First-principles data

DFT (r2SCAN) gives PdPt [No. 194] a ρ of 16.56 g/cm³, a formation energy with respect to competing phases of 12 meV atom⁻¹, a cohesive energy per atom of 4.92 eV/atom and a total DOS at the Fermi energy of 1.56 per eV per atom. DFT (r2SCAN) predicts that Mo4ReC5 [P-6m2] has a ρ of 10.20 g/cm³, a formation energy with respect to competing phases of 16 meV atom⁻¹, a cohesive energy per atom of 6.94 eV/atom and a total DOS at the Fermi energy of 0.18 per eV per atom. DFT (r2SCAN) predicts that rock-salt ZrB has a ρ of 5.72 g/cm³, a formation energy with respect to competing phases of 357 meV atom⁻¹, a cohesive energy per atom of 6.37 eV/atom and a total DOS at the Fermi energy of 0.55 per eV per atom. As measured, it has a density of 6.7 g/cm³ (NaCl type, from X-rays). DFT (r2SCAN) gives SrRh2P2 [No. 139] (non-spin-polarized) a ρ of 6.39 g/cm³, a cohesive energy per atom of 4.94 eV/atom and a total DOS at the Fermi energy of 0.577 per eV per atom. r2SCAN+rVV10 gives half-Heusler YPdBi [No. 216] a ρ of 9.11 g/cm³, a formation energy with respect to competing phases of -143 meV atom⁻¹ and a cohesive energy per atom of 4.83 eV/atom. r2SCAN+rVV10 gives Pd2InTe [No. 225] a ρ of 10.02 g/cm³, a formation energy with respect to competing phases of 254 meV atom⁻¹, a cohesive energy per atom of 3.76 eV/atom and a total DOS at the Fermi energy of 0.56 per eV per atom. r2SCAN+rVV10 gives ScOBr [No. 59] a ρ of 3.87 g/cm³, a formation energy with respect to competing phases of -35 meV atom⁻¹ and a cohesive energy per atom of 5.93 eV/atom. DFT (r2SCAN) gives Na2NiAs2 [No. 63] a ρ of 4.05 g/cm³, a formation energy with respect to competing phases of 2 meV atom⁻¹, a cohesive energy per atom of 2.98 eV/atom and a total DOS at the Fermi energy of 0.18 per eV per atom. DFT (r2SCAN) gives Cs2RbTlF6 [Fm-3m] a ρ of 5.02 g/cm³, a formation energy with respect to competing phases of 7 meV atom⁻¹ and a cohesive energy per atom of 3.60 eV/atom. DFT (r2SCAN) predicts that TiC [No. 194] has a ρ of 4.81 g/cm³, a cohesive energy per atom of 6.98 eV/atom and a total DOS at the Fermi energy of 0.21 per eV per atom. In experiments on TiC (Fm-3m), the density is 4.9 g/cm³ (fibre). In experiments on TiC (rock salt, Fm-3m), the cohesive energy is 7.3 eV per atom. r2SCAN+rVV10 gives KWO2N [No. 99] a ρ of 6.78 g/cm³ and a cohesive energy per atom of 5.72 eV/atom. DFT (r2SCAN) gives Mg2SbN3 [No. 12] a ρ of 5.49 g/cm³, a formation energy with respect to competing phases of -17 meV atom⁻¹ and a cohesive energy per atom of 3.92 eV/atom. rev-vdW-DF2 predicts that Mg2In2Te5 [No. 164] has a ρ of 5.17 g/cm³ and a formation energy with respect to competing phases of 20 meV atom⁻¹. DFT (r2SCAN) predicts that SrPtRh2O6 [No. 63] has a ρ of 6.92 g/cm³, a formation energy with respect to competing phases of 27 meV atom⁻¹ and a cohesive energy per atom of 4.88 eV/atom. r2SCAN+rVV10 gives Ca3ZrN4 [No. 139] a ρ of 3.94 g/cm³, a formation energy with respect to competing phases of 242 meV atom⁻¹, a cohesive energy per atom of 5.11 eV/atom and a total DOS at the Fermi energy of 0.43 per eV per atom. vdW-DF-cx gives KBaTeBr [P3m1] a ρ of 3.91 g/cm³.